Computed values

indium phosphide InP [F-43m], substitutional Ga on the In site at the (111) intrinsic stacking fault, in the q = 0 charge state
functional: r2SCAN (VASP)
remark: not checked against measurements; no larger than its uncertainty
change in the fault energy per 1% of sites (of the In sites, estimated for a dilute random solution): 0.2 mJ/m²